1. TiRuTaVO8 in No. 44: LDA+U (remark: doubtful: it includes the strain energy of another functional's geometry) ΔE_mix vs. Imm2 Ti2TaVO8 and Imm2 Ru2TaVO8 61.40 meV per atom